Calculations on a Ga atom (neighbours O at 1.88, 1.88, 1.96 and 2.00 Å; nearest metal In at 3.00 Å; 2.04 Å from the defect) at an O vacancy (charge +1; the missing O was bonded to 1 In and 2 Ga; nearest metals In at 2.0 Å, Ga at 2.0 Å, Ga at 3.1 Å, Ga at 3.1 Å and Ga at 3.5 Å) in amorphous In-Ga oxide (In:Ga = 1:5) with HSE06 on r2SCAN geometries (remark: a learned potential made the glass; this form is never the stable one in HSE06) yield an integrated s spin density within the atom's PAW sphere of 0.052 electrons, a p-orbital spin population in the atom's PAW sphere of 0.055 electrons and a nd↑ − nd↓ in the atom's PAW sphere of 0.012 electrons.
With r2SCAN meta-GGA, we obtain for a Ga atom (neighbours O at 1.77, 1.82, 1.85 and 1.88 Å; nearest metal Ga at 2.75 Å; 4.29 Å from the defect) at an O vacancy holding one H (charge 0; as H on metal; the missing O was bonded to 3 Ga; nearest metals Ga at 1.8 Å, Ga at 1.9 Å, Ga at 2.1 Å, Ga at 3.1 Å and Ga at 3.3 Å) in Ga2O3 with an amorphous structure (remark: a learned potential made the glass; this form is never the stable one in HSE06) an integrated s spin density within the atom's PAW sphere of 0.003 electrons, a p-orbital spin population in the atom's PAW sphere of 0.000 electrons and a nd↑ − nd↓ in the atom's PAW sphere of 0.003 electrons.
Calculations on an In atom (neighbours O at 2.04, 2.13, 2.14 and 2.15 Å; nearest metal Ga at 2.90 Å; 1.95 Å from the defect) at an O vacancy (charge +1; the missing O was bonded to 1 In, 1 Ga and 1 Zn; nearest metals Ga at 1.7 Å, In at 2.0 Å, Zn at 2.3 Å, In at 3.2 Å and Zn at 3.4 Å) in amorphous In-Ga-Zn oxide (In:Ga:Zn = 4:2:3) with HSE06 on r2SCAN geometries (remark: a learned potential made the glass; this form is never the stable one in HSE06) yield an integrated s spin density within the atom's PAW sphere of 0.028 electrons, a p-orbital spin population in the atom's PAW sphere of 0.038 electrons and a nd↑ − nd↓ in the atom's PAW sphere of 0.013 electrons.
Calculations on an In atom (neighbours O at 2.04, 2.07, 2.08 and 2.10 Å; nearest metal Zn at 3.10 Å; 2.45 Å from the defect) at an O vacancy (charge +1; the missing O was bonded to 2 In and 2 Zn; nearest metals Zn at 1.8 Å, Zn at 2.3 Å, In at 2.4 Å, In at 2.6 Å and Zn at 2.8 Å) in amorphous In-Zn mixed oxide with a molar In-to-Zn ratio of 1:3 with HSE06 on r2SCAN geometries (remark: a learned potential made the glass; it may ionize in a larger cell; this form is never the stable one in HSE06) yield an integrated s spin density within the atom's PAW sphere of 0.007 electrons, a p-orbital spin population in the atom's PAW sphere of 0.002 electrons and a nd↑ − nd↓ in the atom's PAW sphere of 0.002 electrons.
Calculations on an O atom (neighbours Zn at 1.95 Å (which has 4 O), Zn at 1.99 Å (4 O), In at 2.18 Å (5 O), In at 2.40 Å (5 O); 2.5 Å from the defect) at interstitial H (charge 0; as H on metal; nearest metals Zn at 1.7 Å, Zn at 1.7 Å, Ga at 2.7 Å, Zn at 3.1 Å and In at 3.2 Å) in amorphous mixed oxide of indium, gallium and zinc in the atomic proportions 1:1:2 with LAK on r2SCAN geometries (remark: a learned potential made the glass; the structure isn't a minimum in HSE06; this form is never the stable one in HSE06) yield an integrated s spin density within the atom's PAW sphere of 0.003 electrons and a p-orbital spin population in the atom's PAW sphere of 0.093 electrons.
Calculations on a Zn atom (neighbours O at 1.88, 1.95, 2.05 and 2.12 Å; nearest metal In at 2.96 Å; 2.42 Å from the defect) at an O vacancy (charge +1; the missing O was bonded to 2 In and 2 Zn; nearest metals In at 1.9 Å, In at 2.2 Å, Zn at 2.4 Å, Zn at 3.1 Å and Zn at 3.6 Å) in low-density amorphous InGaZnO4 (5.53 g/cm³) with r2SCAN meta-GGA (remark: a learned potential made the glass; this form is never the stable one in HSE06) yield an integrated s spin density within the atom's PAW sphere of 0.006 electrons, a p-orbital spin population in the atom's PAW sphere of 0.004 electrons and a nd↑ − nd↓ in the atom's PAW sphere of 0.006 electrons.
With LAK on r2SCAN geometries, we obtain for a Zn atom (neighbours O at 1.88, 1.95, 1.96 and 2.27 Å; nearest metal Ga at 2.94 Å; 4.4 Å from the defect) at an O vacancy (charge +1; the missing O was bonded to 3 Ga; nearest metals Ga at 1.7 Å, Ga at 1.9 Å, Ga at 2.2 Å, Ga at 3.4 Å and Ga at 3.5 Å) in amorphous mixed oxide of indium, gallium and zinc in the atomic proportions 1:3:2 (remark: a learned potential made the glass; this form is never the stable one in HSE06) an integrated s spin density within the atom's PAW sphere of 0.001 electrons, a p-orbital spin population in the atom's PAW sphere of 0.001 electrons and a nd↑ − nd↓ in the atom's PAW sphere of 0.002 electrons.
Calculations on an In atom (neighbours O at 2.05, 2.11, 2.21 and 2.27 Å; nearest metal Zn at 2.79 Å; 2.06 Å from the defect) with the most spin in its sphere at an O vacancy (charge +1; the missing O was bonded to 2 In and 2 Zn; nearest metals Zn at 1.7 Å, In at 2.1 Å, Zn at 2.3 Å, In at 2.4 Å and In at 3.8 Å) in amorphous mixed oxide of indium, gallium and zinc in the atomic proportions 3:1:1 with LAK on r2SCAN geometries (remark: a learned potential made the glass; it may ionize in a larger cell; this form is never the stable one in HSE06) yield an integrated s spin density within the atom's PAW sphere of 0.086 electrons, a p-orbital spin population in the atom's PAW sphere of 0.062 electrons and a nd↑ − nd↓ in the atom's PAW sphere of 0.009 electrons.
With HSE06 on r2SCAN geometries, we obtain for a Ga atom (neighbours O at 1.82, 1.91 and 1.99 Å; nearest metal Zn at 2.81 Å; 2.94 Å from the defect) with the most spin in its sphere at an O vacancy holding one H (charge 0; as H on metal; the missing O was bonded to 2 Ga and 1 Zn; nearest metals Ga at 1.8 Å, Zn at 2.0 Å, Ga at 2.9 Å, Zn at 3.0 Å and Zn at 3.1 Å) in amorphous Ga-Zn mixed oxide with a molar Ga-to-Zn ratio of 1:1 (remark: a learned potential made the glass; this form is never the stable one in HSE06) an integrated s spin density within the atom's PAW sphere of 0.124 electrons, a p-orbital spin population in the atom's PAW sphere of 0.111 electrons and a nd↑ − nd↓ in the atom's PAW sphere of 0.010 electrons.
Calculations on a Ga atom (neighbours O at 1.86, 1.89 and 1.91 Å; nearest metal Ga at 3.13 Å; 1.99 Å from the defect) with the most spin in its sphere at an O vacancy (charge +1; the missing O was bonded to 3 Ga; nearest metals Ga at 2.0 Å, Ga at 2.0 Å, Ga at 2.4 Å, In at 3.4 Å and Ga at 3.7 Å) in amorphous In-Ga oxide (In:Ga = 1:1) with LAK on r2SCAN geometries (remark: a learned potential made the glass; it may ionize in a larger cell; this form is never the stable one in HSE06) yield an integrated s spin density within the atom's PAW sphere of 0.181 electrons, a p-orbital spin population in the atom's PAW sphere of 0.115 electrons and a nd↑ − nd↓ in the atom's PAW sphere of -0.002 electrons.
With LAK on r2SCAN geometries, we obtain for a Zn atom (neighbours O at 1.91, 2.00, 2.10 and 2.11 Å; H at 1.80 Å; nearest metal In at 3.05 Å; 1.8 Å from the defect) at interstitial H (charge 0; as H on metal; nearest metals Zn at 1.7 Å, Zn at 1.8 Å, Zn at 2.5 Å, Zn at 3.1 Å and In at 3.3 Å) in amorphous In-Zn oxide (In:Zn = 1:2) (remark: a learned potential made the glass; the structure isn't a minimum in HSE06; this form is never the stable one in HSE06) an integrated s spin density within the atom's PAW sphere of -0.008 electrons, a p-orbital spin population in the atom's PAW sphere of -0.006 electrons and a nd↑ − nd↓ in the atom's PAW sphere of 0.067 electrons.
With LAK on r2SCAN geometries, we obtain for an O atom (neighbours Ga at 1.84 Å (which has 4 O), Ga at 1.89 Å (3 O), Ga at 2.06 Å (5 O); 2.91 Å from the defect) at an O vacancy (charge +1; the missing O was bonded to 2 Ga and 1 Zn; nearest metals Zn at 1.6 Å, Ga at 1.7 Å, Ga at 2.7 Å, Ga at 3.2 Å and Ga at 3.5 Å) in amorphous Ga-Zn oxide (Ga:Zn = 2:1) (remark: a learned potential made the glass; this form is never the stable one in HSE06) an integrated s spin density within the atom's PAW sphere of 0.004 electrons and a p-orbital spin population in the atom's PAW sphere of 0.088 electrons.
Calculations on a Zn atom (neighbours O at 1.91, 1.92, 2.06 and 2.29 Å; nearest metal Ga at 2.95 Å; 4.7 Å from the defect) at an O vacancy (charge +1; the missing O was bonded to 1 Ga and 3 Zn; nearest metals Ga at 1.8 Å, Zn at 1.9 Å, Zn at 2.3 Å, Zn at 2.7 Å and Zn at 3.0 Å) in amorphous mixed oxide of indium, gallium and zinc in the atomic proportions 1:3:6 with HSE06 on r2SCAN geometries (remark: a learned potential made the glass; this form is never the stable one in HSE06) yield an integrated s spin density within the atom's PAW sphere of 0.003 electrons, a p-orbital spin population in the atom's PAW sphere of 0.002 electrons and a nd↑ − nd↓ in the atom's PAW sphere of 0.000 electrons.
With HSE06 on r2SCAN geometries, we obtain for an In atom (neighbours O at 2.09, 2.14, 2.19, 2.22, 2.23 and 2.25 Å; nearest metal Zn at 3.00 Å; 5.55 Å from the defect) at an O vacancy (charge +1; the missing O was bonded to 2 In and 2 Zn; nearest metals Zn at 2.0 Å, In at 2.0 Å, In at 2.1 Å, Zn at 2.2 Å and Zn at 3.1 Å) in amorphous mixed oxide of indium, gallium and zinc in the atomic proportions 5:1:6 (remark: a learned potential made the glass; it may ionize in a larger cell; this form is never the stable one in HSE06) an integrated s spin density within the atom's PAW sphere of 0.002 electrons, a p-orbital spin population in the atom's PAW sphere of 0.001 electrons and a nd↑ − nd↓ in the atom's PAW sphere of 0.000 electrons.
With HSE06 on r2SCAN geometries, we obtain for a Ga atom (neighbours O at 1.83, 1.84 and 1.88 Å; nearest metal In at 3.14 Å; 1.79 Å from the defect) with the most spin in its sphere at an O vacancy (charge +1; the missing O was bonded to 2 In and 1 Ga; nearest metals Ga at 1.8 Å, In at 2.1 Å, In at 2.7 Å, In at 2.9 Å and In at 3.7 Å) in amorphous In-Ga mixed oxide with a molar In-to-Ga ratio of 3:1 (remark: a learned potential made the glass; this form is never the stable one in HSE06) an integrated s spin density within the atom's PAW sphere of 0.095 electrons, a p-orbital spin population in the atom's PAW sphere of 0.106 electrons and a nd↑ − nd↓ in the atom's PAW sphere of 0.009 electrons.
Calculations on a Ga atom (neighbours O at 1.82, 1.86, 1.90 and 1.99 Å; nearest metal Ga at 2.93 Å; 1.94 Å from the defect) at an O vacancy (charge +1; the missing O was bonded to 3 Ga; nearest metals Ga at 1.8 Å, Ga at 1.9 Å, Ga at 2.9 Å, Zn at 3.7 Å and Ga at 3.7 Å) in amorphous Ga-Zn mixed oxide with a molar Ga-to-Zn ratio of 5:1 with r2SCAN meta-GGA (remark: a learned potential made the glass; this form is never the stable one in HSE06) yield an integrated s spin density within the atom's PAW sphere of 0.011 electrons, a p-orbital spin population in the atom's PAW sphere of 0.013 electrons and a nd↑ − nd↓ in the atom's PAW sphere of 0.008 electrons.
With HSE06 on r2SCAN geometries, we obtain for an In atom (neighbours O at 2.13, 2.14, 2.14, 2.15 and 2.24 Å; nearest metal Ga at 3.26 Å; 5.5 Å from the defect) at an O vacancy holding one H (charge 0; as H on metal; the missing O was bonded to 3 In; nearest metals In at 2.1 Å, In at 2.1 Å, In at 3.1 Å, In at 3.7 Å and Ga at 3.7 Å) in amorphous In-Ga-Zn oxide (In:Ga:Zn = 10:1:1) (remark: a learned potential made the glass; it may ionize in a larger cell; this form is never the stable one in HSE06) an integrated s spin density within the atom's PAW sphere of 0.007 electrons, a p-orbital spin population in the atom's PAW sphere of 0.002 electrons and a nd↑ − nd↓ in the atom's PAW sphere of 0.001 electrons.
Calculations on an O atom (neighbours Zn at 2.06 Å (which has 4 O), Zn at 2.15 Å (5 O), In at 2.18 Å (6 O), In at 2.28 Å (5 O); 2.84 Å from the defect) at an O vacancy (charge +1; the missing O was bonded to 2 In and 1 Zn; nearest metals In at 1.9 Å, In at 2.0 Å, Zn at 2.1 Å, Zn at 3.4 Å and Zn at 3.4 Å) in amorphous In-Zn mixed oxide with a molar In-to-Zn ratio of 1:1 with HSE06 on r2SCAN geometries (remark: a learned potential made the glass; it may ionize in a larger cell; this form is never the stable one in HSE06) yield an integrated s spin density within the atom's PAW sphere of 0.009 electrons and a p-orbital spin population in the atom's PAW sphere of 0.065 electrons.
Calculations on an In atom (neighbours O at 2.06, 2.10, 2.31 and 2.32 Å; nearest metal Ga at 3.06 Å; 2.08 Å from the defect) at an O vacancy (charge +1; the missing O was bonded to 2 In and 1 Ga; nearest metals Ga at 1.9 Å, In at 2.1 Å, In at 2.4 Å, Ga at 3.0 Å and Ga at 3.4 Å) in amorphous In-Ga mixed oxide with a molar In-to-Ga ratio of 1:2 with HSE06 on r2SCAN geometries (remark: a learned potential made the glass; this form is never the stable one in HSE06) yield an integrated s spin density within the atom's PAW sphere of 0.073 electrons, a p-orbital spin population in the atom's PAW sphere of 0.043 electrons and a nd↑ − nd↓ in the atom's PAW sphere of 0.007 electrons.
Calculations on an In atom (neighbours O at 2.11, 2.11, 2.14, 2.17 and 2.19 Å; nearest metal Zn at 2.88 Å; 4.65 Å from the defect) at an O vacancy (charge +1; the missing O was bonded to 2 In and 1 Ga; nearest metals In at 2.3 Å, In at 2.4 Å, Ga at 2.9 Å, In at 3.0 Å and Zn at 3.4 Å) in amorphous mixed oxide of indium, gallium and zinc in the atomic proportions 2:3:1 with r2SCAN meta-GGA (remark: a learned potential made the glass; it may ionize in a larger cell; this form is never the stable one in HSE06) yield an integrated s spin density within the atom's PAW sphere of 0.008 electrons, a p-orbital spin population in the atom's PAW sphere of 0.000 electrons and a nd↑ − nd↓ in the atom's PAW sphere of 0.000 electrons.
With LAK on r2SCAN geometries, we obtain for an O atom (neighbours Ga at 1.82 Å (which has 3 O), Zn at 1.89 Å (5 O), Zn at 1.93 Å (4 O); 2.41 Å from the defect) at an O vacancy (charge +1; the missing O was bonded to 1 In, 2 Ga and 1 Zn; nearest metals Ga at 1.8 Å, In at 1.9 Å, Ga at 2.1 Å, Zn at 2.5 Å and Zn at 3.5 Å) in amorphous In-Ga-Zn oxide (In:Ga:Zn = 1:2:1) (remark: a learned potential made the glass; this form is never the stable one in HSE06) an integrated s spin density within the atom's PAW sphere of 0.004 electrons and a p-orbital spin population in the atom's PAW sphere of 0.055 electrons.
Calculations on an H atom (neighbours Zn at 1.72 Å (which has 3 O); nearest O at 2.41 and 2.43 Å) with the most spin in its sphere at an O vacancy holding two H (charge +1; as two H on metals; the missing O was bonded to 2 Ga and 1 Zn; nearest metals Ga at 1.7 Å, Zn at 1.8 Å, Ga at 2.9 Å, Zn at 3.5 Å and Zn at 3.5 Å) in amorphous Ga-Zn oxide (Ga:Zn = 1:5) with r2SCAN meta-GGA (remark: a learned potential made the glass; this form is never the stable one in HSE06) yield an integrated s spin density within the atom's PAW sphere of 0.215 electrons.
With LAK on r2SCAN geometries, we obtain for a Ga atom (neighbours O at 1.83, 1.85 and 1.88 Å; nearest metal Zn at 2.83 Å; 1.68 Å from the defect) with the most spin in its sphere at an O vacancy (charge +1; the missing O was bonded to 1 In, 1 Ga and 1 Zn; nearest metals Ga at 1.7 Å, Zn at 2.0 Å, In at 2.1 Å, In at 3.3 Å and Zn at 3.4 Å) in amorphous mixed oxide of indium, gallium and zinc in the atomic proportions 2:1:2 (remark: a learned potential made the glass; the structure isn't a minimum in HSE06; this form is never the stable one in HSE06) an integrated s spin density within the atom's PAW sphere of 0.061 electrons, a p-orbital spin population in the atom's PAW sphere of 0.084 electrons and a nd↑ − nd↓ in the atom's PAW sphere of 0.006 electrons.
With r2SCAN meta-GGA, we obtain for a Zn atom (neighbours O at 1.90, 1.97, 2.03 and 2.08 Å; nearest metal Zn at 2.99 Å; 3.94 Å from the defect) at interstitial H (charge 0; as H on metal; nearest metals Zn at 1.7 Å, Zn at 1.8 Å, Zn at 1.9 Å, Zn at 2.8 Å and Zn at 3.5 Å) in amorphous Ga-Zn oxide (Ga:Zn = 1:2) (remark: a learned potential made the glass; the structure isn't a minimum in HSE06; this form is never the stable one in HSE06) an integrated s spin density within the atom's PAW sphere of -0.002 electrons, a p-orbital spin population in the atom's PAW sphere of 0.003 electrons and a nd↑ − nd↓ in the atom's PAW sphere of 0.009 electrons.